Calculated properties

With PET-MAD, by classical dynamics, we obtain for Na3PO4 in R3c (element: Na, temperature: 800, vacancies: 2) an activation energy for Na diffusion with 2% Na vacancies from MD with a universal potential of 0.46 eV.